Simulation summary

Task: estimate the r2SCAN result for the Fe-Pt-Ni compound FePt5Ni6 (#71).
Answer: unit-cell edge length a 3.762 Å, lattice parameter b 7.245 Å, c lattice constant 11.32 Å, density 14.89 g/cm³, average nearest-neighbour interatomic distance 2.580 Å and average distance between Pt and its 12 nearest neighbours 2.637 Å

Q: What does r2SCAN give for O_N (site 2 of 3) in yttrium tungsten nitride YWN3 (#6) (on 1 of 21 sublattice sites)?
A: The unit-cell edge length a is 3.987 Å, the lattice parameter b is 3.648 Å, the c lattice constant is 5.561 Å, the mean separation between the doped site and its nearest neighbour (NN) is 1.833 Å and the change in average atomic volume is -0.914 %.

Q: What does r2SCAN give for Mn_Mg (next to 12 Mg) in Mg-Cu-Bi compound Mg14CuBi (#187) (on 1 of 28 sublattice sites)?
A: The unit-cell edge length a is 6.281 Å, the c lattice constant is 10.14 Å, the average bond length at the dopant site (12 nearest neighbors) is 3.083 Å and the change in average atomic volume is -1.346 %.

Task: estimate the r2SCAN result for Zn_Mn in calcium manganese fluoride CaMnF5 (#15) (on 1 of 4 sublattice sites) (remark: not the ground state).
Answer: unit-cell edge length a 8.877 Å, lattice parameter b 6.317 Å, c lattice constant 7.717 Å, average bond length at the dopant site (6 nearest neighbors) 2.016 Å and change in average atomic volume -3.689 %

Task: estimate the PBEsol result for P substituting for C in UB2C (R-3m) (1 in 6).
Answer: unit-cell edge length a 6.563 Å, c lattice constant 10.67 Å, average bond length at the dopant site (2 nearest neighbors) 1.849 Å and change in average atomic volume 3.464 %

Q: What does r2SCAN give for Cd_Cu (site 4 of 5) in Pt-Ag-Cu compound Pt3AgCu8 (#47) (on 1 of 32 sublattice sites)?
A: The unit-cell edge length a is 3.658 Å, the lattice parameter b is 3.778 Å, the c lattice constant is 11.39 Å, the average bond length at the dopant site (12 nearest neighbors) is 2.693 Å and the change in average atomic volume is 1.244 %.

Q: What does r2SCAN give for Zn_Al (next to 6 Al and 8 Cu) in Co-Cu-Al compound CoCu3Al4 (#123) (on 1 of 16 sublattice sites)?
A: The unit-cell edge length a is 2.905 Å, the c lattice constant is 11.84 Å, the average bond length at the dopant site (14 nearest neighbors) is 2.726 Å and the change in average atomic volume is -0.177 %.

Task: estimate the HSE06 result for Zn4S3Te (Cm).
Answer: unit-cell edge length a 26.02 Å, lattice parameter b 3.967 Å and c lattice constant 6.860 Å